* monoclinic HfO2 (P2_1/c), B on the Hf site, charge +1, spin 1, about C1 symmetry, nucleus: Hf with 7 O at 2.03 to 2.25 Å, 6.3 Å from the atom with the most spin: r²SCAN on HSE06 geometries (remark: a lower, rearranged state exists; the isotropic part lacks core polarization) ¹⁷⁷Hf Fermi contact hyperfine interaction 14.7 MHz, axial hyperfine constant b of hafnium-177 with A∥ = a + 2b 2.60 MHz
* gaseous TiCp(OMe)2⁺, singlet, cation of: (cyclopentadienyl)dimethoxotitanium: ωB97X-D3(BJ) Hirshfeld partial charge on titanium 0.72 e, charge on the Cp moiety from Hirshfeld population analysis 0.32 e, net charge of each methoxo ligand from Hirshfeld analysis -0.02 e
* (001)-oriented SrMoO3/P4mm-PbTiO3/SrMoO3 heterostructure with SrO-terminated electrodes under short-circuit boundary conditions, 17 cation planes thick, ending in TiO2, cubic perovskite SrMoO3 strained to fit the film, abrupt single-domain model, planes counted from the interface that the polarization points away from: r²SCAN+rVV10 (remark: not checked against measurements) plane-resolved DOS at E = EF in cation plane no. 7 0.00069 per eV per cation, plane-resolved DOS at E = EF in cation plane no. 8 0.00042 per eV per cation, plane-resolved DOS at E = EF in cation plane no. 9 0.035 per eV per cation, plane-resolved DOS at E = EF in cation plane no. 10 0.0022 per eV per cation, plane-resolved DOS at E = EF in cation plane no. 11 0.27 per eV per cation, plane-resolved DOS at E = EF in cation plane no. 12 0.0050 per eV per cation
* hexafluoroacetylacetone (enol) adsorbed on bare W(110), coverage 0.88 per nm², intact: rev-vdW-DF2 (remark: the same calculation in r2SCAN+rVV10 missed its lab check) adsorption energy (negative if bound) -3.24 eV
* amorphous InGaZnO4, O atom (bonded to 1 In, 1 Ga and 2 Zn; to 1 In, 1 Ga and 1 Zn without the defect; 2.56 Å from the defect) at an O vacancy (charge +2; the missing O was bonded to 1 In and 3 Zn; nearest metals Zn at 2.0 Å, Zn at 2.1 Å, In at 2.3 Å, Zn at 2.6 Å and In at 3.2 Å): LAK on r²SCAN geometries (remark: such values missed their lab check; a learned potential made the glass) ¹⁷O quadrupolar coupling constant C_Q 2.49 MHz
* S-substitutional Ti in freestanding ML 1T-SnS2: r²SCAN+rVV10 + SOC (remark: the same atoms are lower as another defect; an unsure charge correction; such values missed their lab check) (+2/+1) defect level above the top of the valence band 0.51 eV, (+2/+1) defect level below the bottom of the conduction band 1.44 eV, ε(+2/+1) vs. vacuum -6.60 eV
* a-In–Ga–Zn–O with cation ratio In:Ga:Zn = 1:3:2, O atom (bonded to 1 Ga and 2 Zn at 1.81 to 1.92 Å), defect-free, quenched sample 5: LAK on r²SCAN geometries (remark: such values missed their lab check; a learned potential made the glass) ¹⁷O quadrupolar coupling constant C_Q 3.53 MHz
* a-In–Ga–Zn–O with cation ratio In:Ga:Zn = 2:1:2, O atom (of a hydroxyl; neighbours Zn at 1.94 Å (which has 4 O), In at 2.06 Å (5 O); H at 0.979 Å; 0.98 Å from the defect) at interstitial H (charge +1; as a hydroxyl; nearest metals Zn at 2.5 Å, Zn at 2.5 Å, Zn at 2.5 Å, In at 2.6 Å and In at 2.7 Å): LAK on r²SCAN geometries (remark: such values missed their lab check; a learned potential made the glass; the structure isn't a minimum in HSE06; the sign means little, as η is near 1) ¹⁷O quadrupolar coupling constant C_Q -5.55 MHz, η (EFG) 0.94
* gas-phase dissociative electron attachment e⁻ + AlCl2(NHtBu) → AlCl(NHtBu)⁻ + Cl: B2GP-PLYP-D3(BJ)//ωB97X-D3(BJ) (remark: not checked against measurements) minimum energy thermochemically required for the reaction at 0 K 3.40 eV
* self-trapped holes (a peroxide at charge +2) in amorphous Ga2O3, on atoms within a few Å of an O site at the top of the valence band, originally bonded to Ga at 1.87 Å, Ga at 1.98 Å, Ga at 2.07 Å, Fermi level at the conduction band minimum, against the perfect film: DD-PBE0 (remark: a learned potential made the glass; not checked against measurements, and a related check on crystals missed; one site in one model) defect formation energy E^f[X^q] for q = +2 5.48 eV
* single C atom on a freestanding h-BN monolayer with one N vacancy, the relaxed defect's two sides differ, and one is called the upper, where it lands from below: RPBE-D3(0) on r²SCAN+rVV10 geometries M_tot (spin) 1 μB
* the aqueous cleavage of the Si-O bond of Si(OH)2F-OSiH3 (a cluster model of SiO2) by NH2OH (by its O), 3 further explicit waters, etchant at 1 mol/L, associative path: PBE0-D3(BJ)/SMD//B3LYP-D4 (remark: this method missed its lab check) Gibbs free energy barrier at 25 °C (largest rise from the reactants or any preceding minimum) 79.9 kJ/mol, base-10 logarithm of the per-bond Eyring rate in s⁻¹ at 25 °C and an etchant concentration of 1 mol L⁻¹ -1.2
* W2C (P-31m), vacancy-mediated Al diffusion, on W's site, paired with a vacancy of W: HSE06 on r²SCAN geometries (remark: not checked against measurements; a hybrid on so coarse a k-mesh is unreliable in a metal; activation energies built on it missed their lab check) Em along [001] 2.93 eV
* gas-phase reaction HfCl3I → HfCl2I + Cl: r²SCAN-D4//PBE0-D3(BJ) (remark: not checked against measurements) BDE at 298 K 505.1 kJ/mol
* dimerized Ge(100) (2×1) with a single Cl chemisorbed on every dimer atom, recoil ejection of Cl from the surface, kick along the outward normal to the Cl atom, which has 1 Cl-Ge bond to the surface and is outermost, 1.28 nm² cell at 0 K, one trajectory after a recoil of 4.043 eV: r²SCAN molecular dynamics maximum restoring force on the Cl atom 2.43 eV/Å, height gained by the chlorine atom at the force maximum 0.58 Å, exit angle relative to the surface normal as the chlorine breaks free 23 degrees, kinetic energy of Cl parallel to the surface at the moment of escape 0.06 eV, kinetic energy of the substrate when Cl clears the surface 0.19 eV, largest displacement of any substrate atom when the chlorine atom breaks free of the surface 0.48 Å
* Ta (Im-3m), freestanding [110]-oriented nanowire, 1.09 nm in diameter,, 24 atoms per repeat, 300 K, current along the wire: r2SCAN (remark: not checked against measurements; magnetic here, unlike the bulk, perhaps spuriously; functionals differ widely on its moments) conductance in the ballistic limit (Fermi energy shifted by -0.2 eV) 6.57 G₀, conductance in the ballistic limit (Fermi energy shifted by -0.1 eV) 6.77 G₀, conductance in the ballistic limit (Fermi energy shifted by +0.1 eV) 7.46 G₀, conductance in the ballistic limit (Fermi energy shifted by +0.2 eV) 6.71 G₀
* IrAl (Pm-3m), freestanding 1.06 nm (110) film, 5 atomic layers, with 7.9 F atoms/nm² adsorbed in an ordered layer on the top face, 300 K, current along [1-10]: PBEsol on rescaled r²SCAN geometries (remark: not checked against measurements) ballistic conductance per unit width 5.00 G₀/nm, conductance per unit cross-section in the ballistic limit 0.367 ×10¹⁵ S/m², ratio of ballistic conductance per cross-sectional area to that of the bulk 1.14, ratio of electrical conductivity to that of the bulk for a common constant relaxation time 0.800, ballistic conductance ratio G/G_clean (same crystallographic direction) 0.670
* bond scission of adsorbed CH2OH that gives CH2* and OH* on the Si-terminated (110) surface of Mo3Si: rev-vdW-DF2 (remark: this method missed its lab check) barrier height from the adsorbed reactant to the transition state 0.50 eV
* 4H-SiC, Mo on the C site, 4H polytype, hexagonal (h) C site, charge +2, Mo relaxed off the site, like an interstitial beside a vacancy, no free-carrier scattering, 1e20 defects/cm³, averaged over directions: PBEsol (partly with r²SCAN force constants) + T-matrix and Boltzmann transport (remark: the same calculation in r2SCAN missed its lab check on dopants that give free carriers; the defect's scattering is probably a little low; from a small supercell, whose images affect the defect strongly) kL (T = 300 K, boundary scattering length 20 nm) 19.8 W/(m·K), kL (T = 300 K, boundary scattering length 100 nm) 35.0 W/(m·K), kL (T = 300 K, boundary scattering length 1000 nm) 52.9 W/(m·K)
* hydroxylated ZrO2(-111) in the monoclinic phase, with 4.5 bridging OH/nm², bis(ethylcyclopentadienyl)ruthenium adsorbed on a full inhibitor layer of 3-hexyne (bound by hexyne + H* → C6H11*; 3.0 per nm²), less one molecule per cell,, 1.33 nm² cell: r²SCAN+rVV10 (remark: not checked against measurements; the reference layer relaxed to a lower form) E_ads of the molecule (negative = bound) -0.80 eV
* initially bare Cu(111), after adsorbing 13.7 H per nm², removal of one surface atom as CuH(g), 0.66 nm² cell: r²SCAN+rVV10 (remark: not checked against measurements; an upper bound) removal energy at the easiest site found, with any ligands taken from the surface 4.61 eV
* interstitial H near the interface of amorphous HfO2 on amorphous InGaZnO4, 5.4 Å into the amorphous InGaZnO4 from interface 2, bonded to 1 O at charge +1, bonded to 1 O at charge -1: HSE06 (remark: one site in one model; a metastable level; the glass itself may hold the carrier; the H stays a proton, with its electrons on the stack's own atoms; this method missed its lab check; includes rebonding) vertical defect level above the valence band edge of amorphous InGaZnO4, charge state -1 to 0 1.57 eV, lattice relaxation energy following the vertical -1 → 0 transition 0.79 eV, configuration coordinate displacement ΔQ for the 0/-1 transition 20.7 amu^½ Å
* amorphous indium zinc oxide with an atomic In:Zn ratio of 1:3, O atom (neighbours In at 2.05 Å (which has 4 O), Zn at 2.12 Å (4 O), Zn at 2.14 Å (5 O), Zn at 2.19 Å (5 O); 2.74 Å from the defect) at an O vacancy (charge 0; the missing O was bonded to 1 In and 3 Zn; nearest metals In at 1.7 Å, Zn at 1.8 Å, Zn at 1.9 Å, Zn at 2.3 Å and Zn at 3.4 Å), 1 eV broadening, energy scale calibrated to ZnO's measured peak: LAK with a full core hole on r²SCAN geometries (remark: not checked against measurements; a learned potential made the glass) oxygen K-edge photoabsorption cross section at peak 1 of 4 0.84 Mb, O K-edge XANES peak height (absolute cross section, 2nd of 4 peaks) 0.83 Mb, oxygen K-edge X-ray absorption cross section at peak 3 of 4 0.73 Mb, photoabsorption cross-section σ at O K-edge peak 4 of 4 0.32 Mb
* β-Si3N4, H in an interstitial position neighboring a vacancy on the N sublattice, charge -1, spin 1/2, on the N site with 3 Si at a mean 1.74 Å, about C1 symmetry: r²SCAN on HSE06 geometries (remark: this charge is never the stable one) total hydrogen spin population 0.08 electrons, total nitrogen spin population 0.27 electrons, total silicon spin population 0.65 electrons